When a P dopant on a Se site (P_Se) in Pb4 S1 Se2 Te1 [Cmmm] (substituted fraction x = 1/8) is calculated with HSE06 (remark: doubtful: it includes the strain energy of another functional's geometry), the substitution energy E_sub is 2.15 eV. We ran r2SCAN on Pb substituting for As in LaRhAsO [P4/nmm] (1 in 8) and found that its substitution energy E_sub is 1.15 eV. We ran HSE06 on a Sn dopant on an Al site (Sn_Al) in Al1 Cu4 Zr1 [F-43m] (substituted fraction x = 1/4) and found that its substitution energy E_sub is 0.60 eV. We ran PET-OMat-S (machine-learned potential) on a Zr dopant on an Y site (Zr_Y) in Cu4 Ga3 Pt1 Y2 [P-4m2] (substituted fraction x = 1/8) and found that its substitution energy E_sub is 0.73 eV. We ran PET-MAD-S 1.6 (machine-learned potential) on a Se dopant on an As site (Se_As) (next to 4 In) in As3 Ga3 In4 Sb4 [P1] (substituted fraction x = 1/6) and found that its substitution energy E_sub is -0.36 eV. When a Ba dopant on a Cs site (Ba_Cs) in Cs1 H2 Rb1 [P4/mmm] (substituted fraction x = 1/8) is calculated with LDA (remark: doubtful: it includes the strain energy of another functional's geometry), the substitution energy E_sub is 0.66 eV. When a Sn dopant on an In site (Sn_In) (site 2 of 2) in Ga5 In2 P7 [Cm] (substituted fraction x = 1/4) is calculated with HSE06 (remark: doubtful: it includes the strain energy of another functional's geometry), the substitution energy E_sub is 1.70 eV. When a Cr dopant on a Cu site (Cr_Cu) in cuprite (Cu2O) (substituted fraction x = 1/16) is calculated with r2SCAN, the substitution energy E_sub is -0.38 eV. When Ti substituting for Zr (15-fold site) in Zr5Ge3 [P63/mcm] (1 in 20) is calculated with r2SCAN+D3(BJ)-ATM+SOC (remark: doubtful: it includes the strain energy of another functional's geometry), the substitution energy E_sub is 0.67 eV. When a Mn dopant on a vanadium site (Mn_V) in Cs1 O1 S2 V2 [P4/mmm] (substituted fraction x = 1/8) is calculated with r2SCAN+rVV10 (remark: doubtful: it includes the strain energy of another functional's geometry), the substitution energy E_sub is 0.82 eV. We ran r2SCAN+D3(BJ)-ATM on a Ge dopant on an Al site (Ge_Al) (site 3 of 3) in Al4 Au3 Ca2 Mg1 [C222] (substituted fraction x = 1/12) and found that its substitution energy E_sub is -0.43 eV. When Sn substituting for Ge in Sc5Ge2Te2 [Cmce] (1 in 8) is calculated with PBEsol, the substitution energy E_sub is 0.63 eV. We ran r2SCAN on an In dopant on a Mg site (In_Mg) (8-fold site) in Ag3 Ga1 Mg4 [P4/mmm] (substituted fraction x = 1/16) (remark: doubtful) and found that its substitution energy E_sub is 0.38 eV. When an Y dopant on a Sc site (Y_Sc) (site 1 of 2) in Ca1 Sc4 Se5 [C2/m] (substituted fraction x = 1/12) is calculated with PBEsol, the substitution energy E_sub is -0.29 eV. When Cl substituting for C in TaMo3CN3 [P3m1] (1 in 4) is calculated with revTPSS (remark: doubtful: it includes the strain energy of another functional's geometry), the substitution energy E_sub is 3.78 eV. When a Sb dopant on a Hf site (Sb_Hf) in tetragonal SrHfO3 (substituted fraction x = 1/6) is calculated with PBEsol, the substitution energy E_sub is 7.44 eV.